First-principles data

rock-salt PbTe [Fm-3m], Co on Pb's site by r²SCAN+rVV10 with HSE06 band edges → transition level above valence band (0/-1) 0.83 eV, transition level below conduction band (0/-1) 0.32 eV
Ga₂Te₅ [#87], arsenic-for-tellurium substitution (AsTe), 8h site at (0.19, 0.33, 0) by r²SCAN+rVV10 with HSE06 band edges → transition level above valence band (0/-1) 0.01 eV, transition level below conduction band (0/-1) 1.50 eV
rock-salt ScN [#225], hafnium-for-scandium substitution (HfSc) by HSE (remark: further charges may be stable) → transition level above valence band (+1/0) 0.92 eV, transition level below conduction band (+1/0) 0.00 eV
8H-ZnS [#186], zinc-on-sulfur antisite defect (ZnS), Wyck. 2b, frac. coords. 1/3 2/3 0.22 by r²SCAN with HSE06 band edges → transition level above valence band (+2/+1) 1.70 eV, transition level below conduction band (+2/+1) 1.69 eV, transition level above valence band (+1/0) 1.92 eV, transition level below conduction band (+1/0) 1.47 eV, transition level above valence band (0/-1) 2.83 eV, transition level below conduction band (0/-1) 0.55 eV
wurtzite AlN [#186], sulfur–nitrogen complex (S_N–Nᵢ) by r²SCAN (remark: the host may rearrange around S_N–N_i(+2)) → transition level above valence band (+2/+1) 0.63 eV
TlRe3Se4Cl2 [P-1], Se vacancy, site 2i at 0.46 0.86 0.9 by r²SCAN+rVV10 with HSE06 band edges → transition level above valence band (+1/0) 0.42 eV, transition level below conduction band (+1/0) 1.77 eV
WOBr₄ [#79], bromine-on-oxygen antisite defect (BrO) by HSE → transition level above valence band (+1/0) 1.54 eV, transition level below conduction band (+1/0) 0.26 eV
Ca₂SiS₄ [#62], sulfur-on-silicon antisite defect (SSi) by HSE → transition level above valence band (-1/-2) 2.41 eV, transition level below conduction band (-1/-2) 1.84 eV, transition level above valence band (-2/-4) 3.49 eV, transition level below conduction band (-2/-4) 0.76 eV
zircon-type HfSiO₄, vacant oxygen site (VO) by HSE (remark: some electrons of v_O(-3) may be the host's own) → transition level above valence band (-2/-3) 6.68 eV, transition level below conduction band (-2/-3) 0.56 eV
CaGe₂O₅ [#2], antimony-for-germanium substitution (SbGe), 1b position, fractional coordinates 0, 0, 0.5 by DD-RSH-CAM → transition level above valence band (+1/-1) 5.72 eV, transition level below conduction band (+1/-1) 0.63 eV
Ba4TiN4 [P-1], K on Ba's site, site 2i at 0.25 0.73 0.46 by DD-RSH-CAM (remark: further charges may be stable) → transition level above valence band (+2/-1) 0.25 eV, transition level below conduction band (+2/-1) 1.66 eV
Cu2BeSnSe4 [I-4], V on Sn's site by r²SCAN with HSE06 band edges → transition level above valence band (+1/0) 0.16 eV, transition level below conduction band (+1/0) 1.04 eV, transition level above valence band (0/-1) 0.69 eV, transition level below conduction band (0/-1) 0.51 eV